First-principles data

Within r2SCAN+rVV10, rearranged OH-terminated amorphous Al2O3 with 1.8 OH/nm² replaced by Cl (in-plane supercell area: 1.11 nm2) (remark: a rebuilt layer, which a real surface needn't reach; from a provisional projection; one patch of a glass that a learned potential made) is found to have an ICOHP_avg,before of retained Al–O back bonds for surface Al that ends up bonded to 1 added Cl of -5.83 eV and a post-modification mean ICOHP of surviving back bonds to O at surface Al bonded to 1 added Cl of -4.98 eV.
a substitutional fluorine impurity (F_O) in an amorphous oxide of In and Zn in the atomic ratio 1:5 (charge state +1, F⁻ ion bound to Zn (2.00 Å), Zn (2.05 Å) and Zn (2.06 Å)) was studied in r²SCAN (remark: a learned potential made the glass), where its largest harmonic vibrational wavenumber with only the defect atoms free to move equals 404 1/cm and its net Bader charge of that fluorine atom equals -0.79 e.
Within r2SCAN+rVV10, the band of the symmetric N-H stretch of hydrogen-bonded NH2 bonded to Si (the lower in wavenumber of 2 such; 2 modes per cell) at the reacting site after the step N-MoF5* + NH3 → N-MoF4(NH2)* + HF (earlier: MoF6 binds at N-H and loses F as HF; one surface proton had also moved) on β-Si3N4(0001) with 6.0 NH2 and 6.0 NH per nm² (1.5 nm² cell) (remark: such values missed their lab check in r2SCAN+rVV10; the product may have lower forms) is found to have an intensity-weighted mean harmonic frequency of 3473 1/cm and a harmonic wavenumber after deuteration (H → D) of 2511 1/cm.
the aqueous In(OH)2(H2O)-PH2 + HF2⁻ reaction (In–P cleavage, InP cluster model) (plus 3 explicit H2O, etchant conc. 1 M, route beginning with attachment of the incoming group to the metal) was studied in ωB97M-V/SMD//B3LYP-D4 (remark: this method missed its lab check; includes the metal's uptake of water; the metal may hold too few waters), where its ΔG of the reactant complex vs. separated reactants (25 °C) equals -17.8 kJ/mol, its activation free energy from the separated reactants to the first transition state (In–F bond formation) at 25 °C equals 5.8 kJ/mol, its free energy of intermediate 1 (bond not yet cleaved, new ligand other than water bound to the metal) at 25 °C with respect to the separated reactants equals -30.0 kJ/mol, its G(TS2) − G(separated reactants) for H transfer at 25 °C equals 44.9 kJ/mol, its ΔG of the second intermediate vs. separated reactants (bond intact, new ligand other than H2O on the metal, 25 °C) equals 6.4 kJ/mol and its TS3 free energy vs. free reactants (In-P bond rupture, 25 °C) equals 10.7 kJ/mol.
Within r²SCAN, an O vacancy in amorphous In-Ga-Zn oxide (In:Ga:Zn = 4:2:3) (remark: a learned potential made the glass; not checked against measurements; the RPA puts such levels lower in energy; leaves out sites that trap nothing; some of its traps are shallow in r2SCAN, and may ionise in a larger cell) is found to have a σ[ε(+2/0)], site-to-site of 0.36 eV, a standard deviation of the (+2/0) charge transition level over sites, after any downhill hop in each charge state of 0.29 eV and a standard deviation among sites of the +2/0 charge transition level, both charge states confined to one site of 0.25 eV.
The reaction InCH3(g) + H* → InH(CH3)* (insertion in a surface bond) at a surface Ga atom on H-terminated GaN(0001) (H adatoms at 0.75 per surface atom, 1.05 nm² cell) was studied in transition-state theory on HSE06-D3(BJ)//r2SCAN+rVV10 (remark: not checked against measurements), where its log₁₀ of the rate of crossing the barrier from the gas, per free site, in s⁻¹, at p = 1 Torr and T = 1100 °C equals 4.4, its log10 of the surface reaction rate constant in s⁻¹, starting from the adsorbed state, at 700 °C equals 4.0, its log10 of the surface reaction rate constant in s⁻¹, starting from the adsorbed state, at 900 °C equals 5.5 and its log10 of the surface reaction rate constant in s⁻¹, starting from the adsorbed state, at 1100 °C equals 6.6.
Within HSE06 (partly with r2SCAN force constants) + T-matrix and Boltzmann transport, In_Ga in zinc-blende gallium phosphide (charge q = 0, n_def = 1×10²⁰ cm⁻³) (remark: the same calculation in r2SCAN missed its lab check) is found to have a lattice thermal conductivity at 300 K with defect scattering from the mass difference only of 66.2 W m-1 K-1 and a κ_L (300 K, defect IFC perturbation only) of 92.9 W m-1 K-1.
Within PBE0-D3(BJ) on r2SCAN+rVV10 geometries, the reaction Si-H + H2O → Si-OH + H2 of one molecule with one Si-H bond in silicon-rich hydrogenated amorphous silicon nitride (SiN:H) with 13% H (modelled as Si52N56H16) (at the bond with the lowest transition state found) (remark: barely checked against measurements; the glass is a bond-switching model; probably about 0.2 eV too low, to judge by coupled cluster on molecules) is found to have a reaction barrier measured from the molecule's most stable state beside the bond of 0.72 eV.
Within ωB97M-V//ωB97X-D3(BJ), gas-phase PH3⁺ formation via e⁻ + GaH3(PH3) → GaH3 + PH3⁺ + 2e⁻ (remark: not checked against measurements) is found to have a minimum energy thermochemically required for the reaction at 0 K of 10.27 eV.
Rh_In in ZB indium phosphide was studied in DD-RSH-CAM (remark: less sure for a partly filled d or f shell; a charge may not be stable), where its (2+/1+) thermodynamic transition level above the valence band edge equals 0.11 eV, its (2+/1+) thermodynamic transition level below the conduction band edge equals 1.35 eV, its (1+/0) thermodynamic transition level above the valence band edge equals 0.61 eV, its (1+/0) thermodynamic transition level below the conduction band edge equals 0.84 eV, its (0/1-) thermodynamic transition level above the valence band edge equals 0.72 eV and its (0/1-) thermodynamic transition level below the conduction band edge equals 0.73 eV. Measurements on InP (F-43m) find a defect level above the valence band of 0.73 eV (for Rh, single acceptor, substitutional on cation site, hole trap, approximate, deep level transient spectroscopy).
An ordered monolayer of the alkyne C14H26 (R-C≡CH → RCC* + ½ H2, R = dodecyl) on bare (100)-oriented copper surface (molecules packed at 5.26 per nm², 2 to a cell) was studied in BEEF-vdW on rev-vdW-DF2 geometries (remark: this kind of calculation missed its lab check; such changes were mostly too negative), where its change in work function after coating (Δφ) equals -1.86 eV.
the elementary step AlH(hfac)* → hfac* + AlH* over Ir(111) (hfac: hexafluoroacetylacetonate) was studied in rev-vdW-DF2 (remark: this method puts whole depositions too far uphill; a bond is so stretched that an adsorbate may be little more than its pieces), where its energy change of the surface reaction, each species adsorbed on its own equals 1.38 eV.
Within r²SCAN, antipolar orthorhombic (Pbca) Hf0.5Zr0.5O2 with La on 6.25% of the cation sites and compensating vacancies on 1.56% of the O sites (clamped to the polar phase's (001) plane at 0% biaxial strain, in its own lowest orientation, one quasi-random Hf15Zr15La2O63 cell) (remark: not checked against measurements) is found to have a calculated E_gap (counting any defect levels) of 4.13 eV.
Within RPBE//r2SCAN+rVV10, the Ru(0001) surface carrying 4.0 adsorbed hydrogen atoms per nm², with no termination before adsorption (in-plane supercell area: 0.76 nm2) (remark: r2SCAN+rVV10 missed its lab check on level shifts) is found to have an E_vac − E_F of 4.84 eV and a Δφ vs. the unmodified surface of 0.04 eV.
Within LDA on r2SCAN+rVV10 geometries, the (011) head-to-tail 90° domain wall in ferroelectric orthorhombic HfO2 (Pca21) (a twin that exchanges b and c, by the operation (a,c,-b)) (remark: not checked against measurements) is found to have a γ_DW of 617 mJ/m² and a barrier for the whole wall to move one step, with oxygen staying in its cation tetrahedron of 136.2 mJ/m².
A Ga atom (neighbours O at 1.84, 1.89, 1.95, 1.97 and 2.20 Å; nearest metal Ga at 2.74 Å; 4.44 Å from the defect) at an O vacancy (charge +1; the missing O was bonded to 3 Ga; nearest metals Ga at 1.7 Å, Ga at 1.9 Å, Ga at 2.1 Å, Ga at 3.0 Å and Ga at 3.5 Å) in amorphous Ga2O3 was studied in LAK on r2SCAN geometries (remark: a learned potential made the glass; this form is never the stable one in HSE06), where its s-orbital spin population in the atom's PAW sphere equals 0.004 electrons, its p-orbital spin population in the atom's PAW sphere equals 0.004 electrons and its d contribution to the atomic spin moment inside the PAW sphere equals 0.001 electrons.
Within r2SCAN+rVV10, the reaction SiHCl3(g) → SiCl3* + H* (dissociative adsorption) at the two atoms of one dimer (bare Ge and bare Ge) on clean Ge(001)-(2×1) surface (2.56 nm² simulation cell) (remark: not checked against measurements) is found to have an adsorption energy prior to reaction, negative for binding of -0.48 eV and an energy of reaction, from isolated reactants to product of -1.76 eV.
w-Al0.75Sc0.25N with 18.8% Zr and 6.25% compensating vacancies on the cation sublattice (fully relaxed, single Al24Sc12Zr9N48 SQS) was studied in r2SCAN+rVV10, where its mean Al charge state from Bader partitioning, positive for electron loss equals 2.49 e, its mean Zr charge state from Bader partitioning, positive for electron loss equals 2.32 e, its mean Sc charge state from Bader partitioning, positive for electron loss equals 1.89 e and its mean N charge state from Bader partitioning, positive for electron loss equals -2.16 e.
An O atom (bonded to 1 In and 3 Zn; 2.84 Å from the defect) at interstitial H (charge -1; as a hydroxyl; nearest metals Zn at 2.3 Å, Zn at 2.3 Å, Zn at 2.5 Å, In at 2.6 Å and Ga at 2.7 Å) in amorphous In-Ga-Zn-O (In:Ga:Zn = 5:1:6) was studied in LAK on r2SCAN geometries (remark: such values missed their lab check; a learned potential made the glass; it may ionize in a larger cell; metals trap two of the electrons, and in HSE06 such forms are almost never as stable as charge +1; includes a lasting rearrangement of the glass; the sign means little, as η is near 1), where its NQCC C_Q for ¹⁷O equals 1.82 MHz.
An In atom (neighbours O at 2.12, 2.12 and 2.13 Å; nearest metal In at 3.25 Å; 2.36 Å from the defect) with the most spin in its sphere at an O vacancy (charge +1; the missing O was bonded to 3 In and 1 Ga; nearest metals In at 2.3 Å, Ga at 2.3 Å, In at 2.4 Å, In at 2.5 Å and In at 3.6 Å) in low-density amorphous structure of InGaZnO4 at 4.75 grams per cubic centimetre was studied in r²SCAN (remark: a learned potential made the glass; this form is never the stable one in HSE06), where its s-orbital spin population in the atom's PAW sphere equals 0.078 electrons, its p-orbital spin population in the atom's PAW sphere equals 0.064 electrons and its d contribution to the atomic spin moment inside the PAW sphere equals 0.008 electrons.
an In vacancy–H complex near the amorphous Al2O3/bixbyite In2O3(001) interface (in the bixbyite In2O3 region, d = 3.7 Å from interface 1) was studied in HSE (remark: one site in one model; shallow levels aren't counted), where its lowest-energy charge state when the Fermi level lies at the valence band edge of bixbyite In2O3 equals 2 e and its energetically favored defect charge for a Fermi energy at the bottom of the bixbyite In2O3 conduction band equals -2 e.
the gas-phase ion-pair formation e⁻ + TaBr5 → TaBr4⁺ + Br⁻ + e⁻ was studied in CCSD(T)//ωB97X-D3(BJ) (remark: not checked against measurements), where its minimum energy thermochemically required for the reaction at 0 K equals 6.40 eV.
an isolated pair of neutral Y and Pb atoms (lowest electronic state found, the interaction energy over the bare nuclei's repulsion) was studied in scalar-relativistic r2SCAN (remark: not checked against measurements; lacks spin-orbit coupling, which matters here), where its V(r)/[Z₁Z₂e²/(4πε₀r)] at a separation of 1.1 Å equals 0.00451, its V(r)/[Z₁Z₂e²/(4πε₀r)] at a separation of 1.2 Å equals 0.00330, its V(r)/[Z₁Z₂e²/(4πε₀r)] at a separation of 1.3 Å equals 0.00243, its V(r)/[Z₁Z₂e²/(4πε₀r)] at a separation of 1.4 Å equals 0.00180, its V(r)/[Z₁Z₂e²/(4πε₀r)] at a separation of 1.5 Å equals 0.00132 and its V(r)/[Z₁Z₂e²/(4πε₀r)] at a separation of 1.6 Å equals 0.000958.
Within r2SCAN ΔSCF on r2SCAN+rVV10 geometries, an S atom (bonded to 2 Si of the surface) of adsorbed atomic S on pristine p(2×2)-reconstructed Si(100) with buckled dimers (at a coverage of 0.85/nm²) (remark: not checked against measurements) is found to have a S 2p3/2 core-level shift with respect to S bound to 2 H atoms in gaseous H2S of -3.60 eV, a S 2p3/2 BE shift, initial-state part (reference: S bonded to 2 H in gas-phase H2S) of 0.22 eV and a final-state relaxation contribution to the S 2p3/2 chemical shift from sulfur bonded to 2 hydrogen atoms in the free H2S molecule of -3.82 eV.